Calculated properties

amorphous hafnium lanthanum oxynitride (La/(Hf+La) = 0.42, N/(N+O) = 0.09); r2SCAN+rVV10 (remark: a learned potential made the glass); dens. 8.083 g cm⁻³; Young modulus 113 GPa; mean cationic coordination number ⟨CN⟩ 6.42; average bond length 2.287 Å; formation energy E_f -3.57 eV atom⁻¹
amorphous Hf54Zr40Al6 oxide; r2SCAN+rVV10 (remark: a learned potential made the glass); dens. 7.658 g cm⁻³; Young modulus 157 GPa; mean cationic coordination number ⟨CN⟩ 6.41; average bond length 2.101 Å; formation energy E_f -3.68 eV atom⁻¹
amorphous Hf42Al25La21Zr12 oxide; r2SCAN+rVV10 (remark: a learned potential made the glass); dens. 6.942 g cm⁻³; Young modulus 128 GPa; mean cationic coordination number ⟨CN⟩ 6.03; average bond length 2.157 Å; formation energy E_f -3.63 eV atom⁻¹
amorphous Si0.57Al0.37B0.06O1.785; r2SCAN+rVV10 (remark: a learned potential made the glass); dens. 2.449 g cm⁻³; Young modulus 77.2 GPa; mean cationic coordination number ⟨CN⟩ 4.03; average bond length 1.672 Å; formation energy E_f -2.99 eV atom⁻¹
amorphous Zr0.39La0.31Al0.3O1.695; r2SCAN+rVV10 (remark: a learned potential made the glass); dens. 5.199 g cm⁻³; Young modulus 121 GPa; mean cationic coordination number ⟨CN⟩ 6.00; average bond length 2.193 Å; formation energy E_f -3.58 eV atom⁻¹
amorphous Sb35Se39Te26; r2SCAN+rVV10 (remark: a learned potential made the glass); dens. 5.490 g cm⁻³; Young modulus 20.7 GPa; average bond length 2.734 Å; formation energy E_f -0.106 eV atom⁻¹
amorphous Al0.52Si0.25P0.23O1.855; r2SCAN+rVV10 (remark: a learned potential made the glass); dens. 2.574 g cm⁻³; Young modulus 85.2 GPa; mean cationic coordination number ⟨CN⟩ 4.17; average bond length 1.689 Å; formation energy E_f -2.93 eV atom⁻¹
amorphous Y50Si29Zr21 oxide; r2SCAN+rVV10 (remark: a learned potential made the glass); dens. 4.563 g cm⁻³; Young modulus 109 GPa; mean cationic coordination number ⟨CN⟩ 5.85; average bond length 2.139 Å; formation energy E_f -3.58 eV atom⁻¹
amorphous Zn0.54Ge0.3Mg0.09Ga0.07O1.335; r2SCAN+rVV10 (remark: a learned potential made the glass); dens. 4.978 g cm⁻³; Young modulus 88.3 GPa; mean cationic coordination number ⟨CN⟩ 4.42; average bond length 1.927 Å; formation energy E_f -1.79 eV atom⁻¹
amorphous Zr0.57Al0.32Nb0.11O1.895; r2SCAN+rVV10 (remark: a learned potential made the glass); dens. 4.876 g cm⁻³; Young modulus 141 GPa; mean cationic coordination number ⟨CN⟩ 5.94; average bond length 2.042 Å; formation energy E_f -3.43 eV atom⁻¹
amorphous Al0.56Si0.34Y0.1O1.67; r2SCAN+rVV10 (remark: a learned potential made the glass); dens. 3.100 g cm⁻³; Young modulus 108 GPa; mean cationic coordination number ⟨CN⟩ 4.47; average bond length 1.814 Å; formation energy E_f -3.18 eV atom⁻¹
amorphous Zr0.78Mg0.22O1.78; r2SCAN+rVV10 (remark: a learned potential made the glass); dens. 5.146 g cm⁻³; Young modulus 134 GPa; mean cationic coordination number ⟨CN⟩ 6.12; average bond length 2.111 Å; formation energy E_f -3.54 eV atom⁻¹
amorphous Sn23.3Ga8.7Hf2.8O65.2; r2SCAN+rVV10 (remark: a learned potential made the glass); dens. 6.599 g cm⁻³; Young modulus 125 GPa; mean cationic coordination number ⟨CN⟩ 5.69; average bond length 2.039 Å; formation energy E_f -1.96 eV atom⁻¹
amorphous Si61Al39 oxynitride with 42% N; r2SCAN+rVV10 (remark: a learned potential made the glass); dens. 2.880 g cm⁻³; Young modulus 163 GPa; mean cationic coordination number ⟨CN⟩ 4.12; average bond length 1.751 Å; formation energy E_f -2.16 eV atom⁻¹
amorphous Co0.56W0.11B0.33; r2SCAN (remark: a learned potential made the glass); dens. 9.916 g cm⁻³; average number of nearest neighbors per atom 11.7; average bond length 2.376 Å; formation energy E_f 0.00522 eV atom⁻¹
amorphous Si0.18Sb0.07Se0.75; a learned potential; dens. 3.793 g cm⁻³; number of atoms per unit volume 31.37 atoms/nm³
amorphous silicon boron oxynitride (B/(Si+B) = 0.3, N/(N+O) = 0.25); r2SCAN+rVV10 (remark: a learned potential made the glass); dens. 2.325 g cm⁻³; Young modulus 89.2 GPa; mean cationic coordination number ⟨CN⟩ 3.68; average bond length 1.597 Å; formation energy E_f -2.31 eV atom⁻¹
amorphous Hf0.6Al0.16Zr0.16Ta0.08O1.96; r2SCAN+rVV10 (remark: a learned potential made the glass); dens. 7.887 g cm⁻³; Young modulus 145 GPa; mean cationic coordination number ⟨CN⟩ 6.07; average bond length 2.066 Å; formation energy E_f -3.57 eV atom⁻¹
amorphous La0.44Ta0.33Hf0.17Al0.06O1.915; r2SCAN+rVV10 (remark: a learned potential made the glass); dens. 7.209 g cm⁻³; Young modulus 93.1 GPa; mean cationic coordination number ⟨CN⟩ 6.50; average bond length 2.251 Å; formation energy E_f -3.52 eV atom⁻¹
amorphous In0.79Sn0.15Si0.06O1.6; r2SCAN+rVV10 (remark: a learned potential made the glass); dens. 6.573 g cm⁻³; Young modulus 104 GPa; mean cationic coordination number ⟨CN⟩ 5.54; average bond length 2.119 Å; formation energy E_f -1.85 eV atom⁻¹
amorphous Ge0.39Si0.23Se0.38; r2SCAN+rVV10 (remark: a learned potential made the glass); dens. 4.234 g cm⁻³; Young modulus 44.7 GPa; average number of nearest neighbors per atom 3.23; average bond length 2.410 Å; formation energy E_f -0.0898 eV atom⁻¹
amorphous Hf46Al44Ta10 oxide; r2SCAN+rVV10 (remark: a learned potential made the glass); dens. 6.997 g cm⁻³; Young modulus 139 GPa; mean cationic coordination number ⟨CN⟩ 5.52; average bond length 1.983 Å; formation energy E_f -3.43 eV atom⁻¹
amorphous Ni0.62B0.13P0.25; r2SCAN (remark: a learned potential made the glass); dens. 7.026 g cm⁻³; average number of nearest neighbors per atom 10.2; average bond length 2.371 Å; formation energy E_f -0.315 eV atom⁻¹
amorphous Fe0.66W0.14B0.2; r2SCAN (remark: a learned potential made the glass); dens. 9.659 g cm⁻³; average number of nearest neighbors per atom 12.2; average bond length 2.516 Å; formation energy E_f 0.108 eV atom⁻¹